Computed values

HSE06 on r2SCAN geometries run on a-InGaO (In:Ga = 1:1), Ga atom (bonded to 4 O at 1.82 to 1.95 Å), quenched, defect-free, sample ID 5 (remark: such values missed their lab check; a learned potential made the glass) finished: quadrupole interaction constant C_Q of the ⁷¹Ga nucleus = 26.0 MHz
HSE06 on r2SCAN geometries run on a-GaZnO (Ga:Zn = 5:1), Ga atom (bonded to 4 O; 3.33 Å from the defect) at an O vacancy (charge +2; the missing O was bonded to 3 Ga; nearest metals Ga at 2.2 Å, Ga at 2.5 Å, Ga at 2.6 Å, Ga at 3.1 Å and Zn at 3.1 Å) (remark: such values missed their lab check; a learned potential made the glass) finished: quadrupole interaction constant C_Q of the ⁷¹Ga nucleus = 19.8 MHz
LAK on r2SCAN geometries run on a-InGaO (In:Ga = 1:5), Ga atom (bonded to 4 O; 3.00 Å from the defect) at interstitial H (charge -1; as H on metal; nearest metals Ga at 1.6 Å, Ga at 2.3 Å, Ga at 2.4 Å, Ga at 2.8 Å and Ga at 3.0 Å) (remark: such values missed their lab check; a learned potential made the glass; usually not the lowest form at this charge) finished: quadrupole interaction constant C_Q of the ⁷¹Ga nucleus = -20.2 MHz
LAK on r2SCAN geometries run on a-GaZnO (Ga:Zn = 1:1), Ga atom (bonded to 4 O; 3.46 Å from the defect) at an O vacancy (charge +2; the missing O was bonded to 2 Ga and 2 Zn; nearest metals Ga at 1.8 Å, Ga at 2.0 Å, Zn at 2.1 Å, Zn at 2.6 Å and Zn at 3.4 Å) (remark: such values missed their lab check; a learned potential made the glass) finished: quadrupole interaction constant C_Q of the ⁷¹Ga nucleus = 9.4 MHz
r²SCAN run on a-InGaO (In:Ga = 1:2), Ga atom (bonded to 4 O; 3.51 Å from the defect) at interstitial H (charge +1; as a hydroxyl; nearest metals Ga at 2.3 Å, In at 2.7 Å, Ga at 3.1 Å, In at 3.3 Å and Ga at 3.3 Å) (remark: such values missed their lab check; a learned potential made the glass) finished: quadrupole interaction constant C_Q of the ⁷¹Ga nucleus = -11.3 MHz, EFG asymmetry parameter η = 0.29
r²SCAN run on amorphous In-Ga oxide (In:Ga = 2:1), Ga atom (with a share of the trapped electrons; neighbours O at 1.87, 1.95 and 1.97 Å; nearest metal In at 2.65 Å; 1.81 Å from the defect) at an O vacancy holding one H (charge -1; as H on metal; the missing O was bonded to 2 In and 1 Ga; nearest metals In at 1.6 Å, Ga at 1.8 Å, In at 2.2 Å, In at 3.5 Å and In at 3.5 Å) (remark: such values missed their lab check; a learned potential made the glass; it may ionize in a larger cell; metals trap two of the electrons, and in HSE06 such forms are almost never as stable as charge +1) finished: quadrupole interaction constant C_Q of the ⁷¹Ga nucleus = 17.8 MHz, EFG asymmetry parameter η = 0.24
HSE06 on r2SCAN geometries run on a-InGaZnO (In:Ga:Zn = 2:3:1), Ga atom (bonded to 5 O; 3.65 Å from the defect) at an O vacancy holding two H (charge 0; as two H on metals; the missing O was bonded to 1 In, 2 Ga and 1 Zn; nearest metals Ga at 2.0 Å, Ga at 2.2 Å, In at 2.3 Å, Zn at 2.8 Å and Ga at 3.4 Å) (remark: such values missed their lab check; a learned potential made the glass) finished: quadrupole interaction constant C_Q of the ⁷¹Ga nucleus = 10.3 MHz
LAK on r2SCAN geometries run on a-GaZnO (Ga:Zn = 1:5), Ga atom (bonded to 4 O; 3.63 Å from the defect) at an O vacancy (charge +2; the missing O was bonded to 2 Ga and 1 Zn; nearest metals Ga at 2.1 Å, Zn at 2.6 Å, Zn at 3.0 Å, Ga at 3.3 Å and Zn at 3.4 Å) (remark: such values missed their lab check; a learned potential made the glass) finished: quadrupole interaction constant C_Q of the ⁷¹Ga nucleus = -14.6 MHz